First-principles data

According to DD-r²SCANH, BeC4O4 (I-4) has an excess of the least direct gap over the band gap by DD-r2SCANH of 0.00 eV.

At the DD-r²SCANH with spin-orbit coupling level, Cs2PoBr6 (P-3m1) shows an excess of the least direct gap over the band gap by DD-r2SCANH of 0.30 eV.

At the DD-r²SCANH with spin-orbit coupling level, kyawthuite (BiSbO₄) (C2/c) shows an excess of the least direct gap over the band gap by DD-r2SCANH of 0.09 eV.

At the DD-r²SCANH with spin-orbit coupling level, Na2TaNbO6 (R3) shows an excess of the least direct gap over the band gap by DD-r2SCANH of 0.00 eV.

According to DD-r²SCANH with spin-orbit coupling, trigonal WTeO₆ (P312) has an excess of the least direct gap over the band gap by DD-r2SCANH of 0.33 eV.

At the DD-r²SCANH with spin-orbit coupling level, RbBiCl2F2 (Cmcm) shows an excess of the least direct gap over the band gap by DD-r2SCANH of 0.00 eV.

According to DD-r²SCANH with spin-orbit coupling, monoclinic Na₃Sb₂Br₉ (C2) has an excess of the least direct gap over the band gap by DD-r2SCANH of 0.03 eV.

At the DD-r²SCANH with spin-orbit coupling level, tetragonal CeSiO₄ (I4₁/amd) shows an excess of the least direct gap over the band gap by DD-r2SCANH of 0.06 eV.

At the DD-r²SCANH with spin-orbit coupling level, NaLi2Sb (Fm-3m) shows an excess of the least direct gap over the band gap by DD-r2SCANH of 1.32 eV.

At the DD-r²SCANH with spin-orbit coupling level, tetragonal La₂O₂Te (I4/mmm) shows an excess of the least direct gap over the band gap by DD-r2SCANH of 0.16 eV.

According to DD-r²SCANH with spin-orbit coupling, tetragonal MnZrNaH₆ (P4/nmm) has an excess of the least direct gap over the band gap by DD-r2SCANH of 0.14 eV.

At the DD-r²SCANH with spin-orbit coupling level, orthorhombic Li₅PSe₄Cl₂ (Amm2) shows an excess of the least direct gap over the band gap by DD-r2SCANH of 0.11 eV.